{"formula": "Bi3SbTe6", "sg": "Cm, No. 8", "case": "nanosheet, layer count 1", "xc": "HSE06@PBE", "electron affinity [eV]": 4.10}
{"formula": "In4N3P", "sg": "P-43m, No. 215", "case": "Si_P center, sublattice concentration 1/4", "xc": "DFT-LDA", "remark": "doubtful: it includes the strain energy of another functional's geometry", "substitution energy [eV]": 2.37}
{"formula": "TaZr2C2N", "sg": "I4/mmm, No. 139", "case": "Sn_Zr center, sublattice concentration 1/10", "xc": "TPSS", "remark": "doubtful: it includes the strain energy of another functional's geometry", "substitution energy [eV]": 5.60}
{"formula": "Mo3TiC2N2", "sg": "P-3m1, No. 164", "xc": "r²SCAN", "volume [Å³ per atom]": 10.1}
{"formula": "Ni3CoZr2Si4", "sg": "C222, No. 21", "xc": "GGA-PBEsol", "volume [Å³ per atom]": 13.4}
{"formula": "AuRbBr3", "sg": "C2/m, No. 12", "case": "(010) face, 11.2 Å thick film", "xc": "HSE06@PBE", "ionization potential [eV]": 6.93}
{"formula": "defect stannite In2ZnSe4", "sg": "I-42m, No. 121", "case": "(101) face, 15.7 Å thick film", "xc": "PBE+D3(BJ)", "electron affinity [eV]": 4.87}
{"formula": "Ni2PtFe", "sg": "Pmmm, No. 47", "case": "(110) face, 8.5 Å thick film", "xc": "r²SCAN", "work function [eV]": 5.08}
{"formula": "AuMg3", "sg": "P63/mmc, No. 194", "case": "(0001) face, 12.9 Å thick film", "xc": "PET-OMAD-S (machine-learned potential)", "surface energy [J/m²]": 0.88}
{"formula": "ordered AlSe0.75S0.25", "sg": "P3m1, No. 156", "case": "Ge_Al center (site 3 of 4), sublattice concentration 1/16", "xc": "PBE+D3(BJ)", "remark": "doubtful", "substitution energy [eV]": 1.55}
{"formula": "Sn2PtS6", "sg": "P-3m1", "case": "N substituting for S (site 1 of 3), 1 in 24", "xc": "PBE+D3(BJ)", "substitution energy [eV]": 3.40}
{"formula": "ordered HgS0.5Te0.5", "sg": "R3m, No. 160", "xc": "GGA-PBE", "density of states within about 0.2 eV of the Fermi level [states/eV per atom]": 0.074}